First-principles data

Crystal	Space group	Method	Remark	Alloy formation enthalpy from the I-42m parent compounds Li2RbPS4 and Li2RbPSe4 [meV per atom]
monoclinic Li2RbPSeS3	#8	DFT-HSE06	doubtful: it includes the strain energy of another functional's geometry	2.623